DFT-PBEsol predicts that rhombohedral In3Ga2P4Sb [R3m, rhombohedral] ((0001) plane strained biaxially by +1.6%) (remark: without LO-TO splitting) has a highest Γ-point phonon frequency of 347 cm⁻¹. DFT-r2SCAN predicts that IrWO4 [I41md] (remark: without LO-TO splitting) has a highest Γ-point phonon frequency of 761 cm⁻¹.